1. gas-phase reaction WO2Cl2 → WO2Cl + Cl: PBE0-D3(BJ) ΔrH(298 K) 445.9 kJ mol⁻¹, ΔrS(298 K, 1 bar) 149 J/(mol K)
2. gas-phase oxidative addition Ir(MeCp) + SiH2Cl2 → Ir(SiH2Cl)(MeCp)Cl: PW6B95-D3(BJ)//ωB97X-D3(BJ) (remark: the same calculation in ωB97M-V missed its lab check on transition metals' reaction enthalpies; strong spin-orbit coupling is left out) ΔrH(298 K) -322.1 kJ mol⁻¹